DFT results

compound; case; functional; remark; Hirshfeld charge of the reacting Si atom (at the transition state) [e]; Hirshfeld charge of the reacting C atom (at the transition state) [e]; Hirshfeld charge of the reacting F atom (at the transition state) [e]
a-Si₃N₄ with coverages of 4.3 nm⁻² for F and 4.3 nm⁻² for NH; "etch step (*N)2SiF2 + CH3F(g) → (*N)SiF3 + *N(CH3) (CH3F breaking the Si-N back bond; once the site has reacted with 1 HF), Si site with initial bond lengths Si-F 1.58, 1.58 Å and Si-N 1.72, 1.74 Å, breaking the 1.72 Å bond, 1.16 nm² cell"; r²SCAN+rVV10; "one patch of a glass that a learned potential made; one site of one small amorphous model; the surface is metastable, as it has a lower form"; 0.52; 0.08; -0.17